DFT results

Within SevenNet-l3i5 (machine-learned potential), ordered Sn₀.₅Si₀.₅O₂ in C222₁, #20 is found to have a Debye temperature from elastic constants of 270.6 K. Within PBE, ordered GaP₀.₅Sb₀.₅ in Pmc2₁, #26 is found to have a Debye temperature from elastic constants of 310.2 K. Within CHGNet 0.3.0 (machine-learned potential), CsK₂ScV₂O₈ in P3̄m1, #164 is found to have a Debye temperature from elastic constants of 334.3 K. ordered PbSe₀.₂₅S₀.₇₅ in Pm3̄m, #221 was studied in PET-OMat-S (machine-learned potential), where its Debye temperature from elastic constants equals 199.6 K. Y₃NbO₇ in Cmcm, #63 was studied in MACE-MPA-0 (machine-learned potential), where its Debye temperature from elastic constants equals 513.3 K. MgZnGeSiO6 in R3 was studied in MACE-MPA-0 (machine-learned potential), where its Debye temperature from elastic constants equals 643.6 K. Within PET-OMAD-S (machine-learned potential), ordered PbTe₀.₅S₀.₅ in P4/mmm, #123 is found to have a Debye temperature from elastic constants of 181.1 K. Within PBE, BaSr2Ti2SnO9 in P3m1 is found to have a Debye temperature from elastic constants of 577.1 K. ordered Al₀.₅Ga₀.₅N in Cm, #8 was studied in PBE, where its Debye temperature from elastic constants equals 724.8 K. Ca₆AsNSb₂ in Fm3̄m, #225 was studied in MACE-MPA-0 (machine-learned potential), where its Debye temperature from elastic constants equals 303.1 K. CdPdO₂ in Pmna, #53 was studied in PBE, where its Debye temperature from elastic constants equals 250.3 K. SnPbSe2 in P4/mmm was studied in PET-MAD-S 1.6 (machine-learned potential), where its Debye temperature from elastic constants equals 199.8 K. Hf3ZrNb4N8 in P-6m2 was studied in PET-MAD-S 1.6 (machine-learned potential), where its Debye temperature from elastic constants equals 613.1 K. PtAu in P4/mmm, #123 was studied in PET-OMAD-S (machine-learned potential), where its Debye temperature from elastic constants equals 173.3 K. Within LDA, ScAlO3 in R3c is found to have a Debye temperature from elastic constants of 794.1 K. LaNbGe₃ in P6₃/mmc, #194 was studied in PBEsol, where its Debye temperature from elastic constants equals 364.9 K.